Simulation summary

formula	space group	functional	result	experiment
BaZn3O4	No. 11	HSEsol	calculated smallest direct band-gap energy E_g,dir 3.25 eV; calculated E_gap with SO coupling 3.24 eV; crystal density 5.47 g/cm3; energy relative to competing phases 70 meV/atom	-
Cd4ZnBe3S8	No. 81	r2SCAN+rVV10	ΔH_f -0.95 eV per atom	-
MnTi2O6	No. 65	DFT-r2SCAN	crystal density 4.54 g/cm3; energy relative to competing phases 25 meV/atom; E_coh 6.16 eV per atom	-
Sc2HfAl2C4(0001)	No. 166	RPBE	RPBE adsorption energy of C 3.20 eV	-
KCuTe	No. 198	DFT-PBEsol	net magnetization 0.00 Bohr magnetons per atom	-
TiMnAl	No. 63	DFT-r2SCAN	crystal density 4.68 g/cm3; energy relative to competing phases 35 meV/atom; E_coh 4.16 eV per atom; D(E_F) 0.87 per eV per atom	-
BiSI	P-3m1	rev-vdW-DF2	crystal density 6.25 g/cm3; energy relative to competing phases 28 meV/atom	BiSI (paraelectric phase I, Pnma): density = 6.75 g/cm³ (X-ray density)
Na2LiGe3SeS5	No. 2	DFT-HSE06	ΔH_f -0.78 eV per atom	-
titanium disulfide(0001)	No. 194	optB86b-vdW	E_surf 0.23 J/m²	-
Zn30OTe24S5	No. 5	HSEsol	ΔH_f -0.63 eV per atom	-
Ge3Nb14N12	No. 187	DFT-PBEsol	net magnetization 0.00 Bohr magnetons per atom	-
LaAl2N3	No. 36	DFT-r2SCAN	bulk elastic modulus 159 GPa	-